Simulation summary

The band of the bend of OH bonded to Hf and Si (one mode per cell) at the reacting site before the step O-HfCl3* + MeOH → O-HfCl2(OMe)* + HCl (earlier: HfCl4 binds at O-H and loses Cl as HCl) on hydroxylated α-cristobalite SiO2(101) (single silanols, 4.9 OH/nm²) (1.6 nm² cell) was studied in r2SCAN+rVV10 (remark: such values missed their lab check in r2SCAN+rVV10), where its wave number (harmonic) equals 1131 cm⁻¹ and its harmonic wavenumber ν̃ of the deuterated analogue (D instead of H) equals 869 cm⁻¹.